Computed values

formula & system & theory & remark & result \\
\hline
tetragonal (P42/nmc) Hf0.25Zr0.75O2 with Al on 12.5% of the cation sites and compensating vacancies on 3.12% of the O sites & stress-free, one quasi-random Zr21Hf7Al4O62 cell & r²SCAN+rVV10 & the tetragonal cell is distorted, and is tetragonal only on average & ECN of Al 4.3; average bond distance of Al to its bonded neighbors 1.826 angstrom; ECN of Zr 6.6; average bond distance of Zr to its bonded neighbors 2.143 angstrom; ECN of Hf 6.7; average bond distance of Hf to its bonded neighbors 2.131 angstrom \\
layered hexagonal (held flat) AlN with B on 4.17% of the cation sites and Y on 4.17% of the cation sites & stress-free, one quasi-random Al44B2Y2N48 cell & r²SCAN+rVV10 & - & ECN of Al 4.4; average bond distance of Al to its bonded neighbors 1.939 angstrom; ECN of B 3.0; average bond distance of B to its bonded neighbors 1.594 angstrom; ECN of Y 4.8; average bond distance of Y to its bonded neighbors 2.172 angstrom \\
zinc-blende-type AlN alloyed with Ga and La at cation fractions of 16.7% and 16.7%, respectively & fully relaxed, single Al32Ga8La8N48 SQS & r²SCAN+rVV10 & - & ECN of Al 3.9; average bond distance of Al to its bonded neighbors 1.912 angstrom; ECN of La 4.0; average bond distance of La to its bonded neighbors 2.347 angstrom; ECN of Ga 4.0; average bond distance of Ga to its bonded neighbors 1.973 angstrom \\
rock salt AlN with Li on 8.33% of the cation sites and V on 8.33% of the cation sites & stress-free, one quasi-random Al40Li4V4N48 cell & r²SCAN+rVV10 & - & ECN of Al 5.9; average bond distance of Al to its bonded neighbors 2.015 angstrom; ECN of V 4.8; average bond distance of V to its bonded neighbors 1.919 angstrom; ECN of Li 5.9; average bond distance of Li to its bonded neighbors 2.109 angstrom \\
rs-AlN with 12.5 cation% Ga and 12.5 cation% Gd & fully relaxed, single Al36Ga6Gd6N48 SQS & r²SCAN+rVV10 & - & ECN of Al 5.5; average bond distance of Al to its bonded neighbors 2.046 angstrom; ECN of Gd 5.9; average bond distance of Gd to its bonded neighbors 2.294 angstrom; ECN of Ga 5.5; average bond distance of Ga to its bonded neighbors 2.096 angstrom \\